DFT results

Ir on the Rh site in CrRh2Se4 (P-1) (1 in 8) was studied in r2SCAN, where its substitution energy equals 0.61 eV.
Al on the Zn site in ZnSiN2 (I-42d) (1 in 8) was studied in PBEsol, where its substitution energy equals 0.15 eV.